DFT results

| compound | method | remark | result |
|---|---|---|---|
| Sr5Ge3 on InGaP2(110) | r2SCAN | - | interface energy -0.20 J/m² |
| monolayer PtS2 on an In(101) electrode | r2SCAN+rVV10 | - | unrelaxed work of separation 0.566 J/m²; spacing 2.827 Å; work function of the contact 3.902 eV; change of vacuum level on adding the sheet 1.023 eV |
| tetragonal CdSnAs2(110) grown on zinc-blende AlSb(110) | r2SCAN+rVV10 with dielectric-dependent hybrid r2SCAN band edges | not checked against measurements | valence offset (film less substrate) -0.07 eV; conduction offset (film less substrate) -1.56 eV |
| Fm-3m HoS(100) on P4/mmm Ca3BN3(110) | r2SCAN+rVV10 | this method failed a lab check: work of separation | work of separation 0.93 J/m² |
| Rh(001) deposited on Y2Si2O7(110) | r2SCAN+rVV10 | this method failed a lab check: a work of adhesion's change between two substrates | work of separation 1.35 J/m²; work of adhesion (at most twice the metal's surface energy) 1.35 J/m²; contact angle 124 degrees |
| interface between crystalline MoZrN2 and a-HfSiO4, with 2 interfacial O atoms per nm² | r2SCAN | a learned potential made the glass | work function of the parted electrode 4.641 eV; unrelaxed work of separation 2.847 J/m² |
| orthorhombic BiF3(101) grown on rhombohedral InSe(0001) | r2SCAN+rVV10 with HSE06 band edges | - | valence offset (film less substrate) -3.49 eV |
| In on CdS(10-10) | r2SCAN with HSE06 band edges | this method failed a lab check: a barrier's change between two contacts on one III–V crystal; this method failed a lab check: a barrier's change between two nitrides or other such compounds on Si or Ge | electron barrier 0.05 eV; hole barrier 2.11 eV |
| monolayer GeSe on a PtTe2 electrode | r2SCAN+rVV10 with HSE06 band edges | this method failed a lab check: a barrier's change between two contacts, against spectra | electron barrier 1.077 eV; hole barrier 0.793 eV |
| orthorhombic Fe3C(011) on top of rhombohedral LaAlO3(11-20) | r2SCAN+rVV10 | - | shortest distance across 2.01 Å; interface dipole 0.38 eV |
| YSi in contact with Si(001), with Cl segregation | r2SCAN with HSE06 band edges | this method failed its lab check | electron barrier 0.49 eV; hole barrier 0.63 eV |
| P-3m1 Er2O2Se(01-11) on C2/c LaNbO4(010) | r2SCAN+rVV10 with HSE06 band edges | 4f levels left out | valence offset (film less substrate) 2.96 eV; conduction offset (film less substrate) 0.67 eV |
| trigonal SnS2(0001) grown on rhombohedral Ge4As2Te7(0001) | r2SCAN+rVV10 with HSE06 band edges | - | valence offset (film less substrate) -2.22 eV |
| Lu5Si3 in contact with Si(001), with Sb segregation | r2SCAN | - | interface energy 0.82 J/m² |
| orthorhombic Ta3S2(010) on top of c-BN(110) | r2SCAN+rVV10 with HSE06 band edges | this method failed a lab check: a barrier's change between two metals on one substrate | electron barrier 2.77 eV; hole barrier 3.02 eV |
| Pnma BaCO3(001) on Pn-3m Cu2O(111) | r2SCAN+rVV10 with HSE06 band edges | - | valence offset (film less substrate) -2.54 eV; conduction offset (film less substrate) 1.78 eV |